Calculated properties

compound, case, method, remark, result
uncovered W(100) substrate, "one impact of a neutral 8 eV He atom, incident at 90° to the surface plane, undeflected path 0.70 and 1.57 Å from W atoms at the top and 1.5 Å below it, respectively, target temperature 0 K, depth increasing inward from the highest host atom", r2SCAN molecular dynamics, "one trajectory, not a mean", depth of the projectile (at 0.7 fs) -3.42 Å; depth of the projectile (at 4 fs) -2.77 Å; depth of the projectile (at 7.3 fs) -2.12 Å; depth of the projectile (at 10.7 fs) -1.47 Å; depth of the projectile (at 13.8 fs) -1.03 Å; depth of the projectile (at 15.9 fs) -0.98 Å
Si(100)-(2×1) surface with all dimers doubly occupied by F (one per dimer atom), "one impact of a neutral 25 eV Ar atom, incident along the normal, aimed at a point 0.1 Å from the highest atom, which is F, on a line that passes 0.11 Å from F 1.5 Å above the top and 0.60 Å from Si at the top, slab at 0 K, depths below the host's highest atom, negative above it", r2SCAN molecular dynamics, "one trajectory, not a mean", depth of the projectile (at 1.2 fs) -4.74 Å; depth of the projectile (at 7.1 fs) -4.09 Å; depth of the projectile (at 13.1 fs) -3.44 Å; depth of the projectile (at 19.9 fs) -2.81 Å; depth of the projectile (at 21.6 fs) -2.70 Å; depth of the projectile (at 47 fs) -2.23 Å
uncovered Pt(111) substrate, "one impact of a neutral 4 eV Xe atom, incident axis tilted 45° from the surface normal, two top-layer Pt atoms 1.63 and 1.95 Å off axis, slab T = 0 K, depth from the top host atom (+ below, − above)", r2SCAN molecular dynamics, "one trajectory, not a mean", depth of the projectile (at 159.9 fs) -1.96 Å; depth of the projectile (at 171.9 fs) -1.93 Å; depth of the projectile (at 243.9 fs) -2.38 Å; depth of the projectile (at 315.9 fs) -3.14 Å; depth of the projectile (at 387.9 fs) -3.90 Å; depth of the projectile (at 459.9 fs) -4.63 Å
(0001) face of graphite, "one impact of a neutral 5 eV Ar atom, incident axis tilted 60° from the surface normal, two top-layer C atoms 1.80 and 0.95 Å off axis, slab T = 0 K, depth from the top host atom (+ below, − above)", r2SCAN molecular dynamics, "one trajectory, not a mean", depth of the projectile (at 72.8 fs) -2.26 Å; depth of the projectile (at 88.4 fs) -2.37 Å; depth of the projectile (at 104 fs) -2.57 Å; depth of the projectile (at 119.6 fs) -2.82 Å; depth of the projectile (at 150.7 fs) -3.34 Å; depth of the projectile (at 166.3 fs) -3.61 Å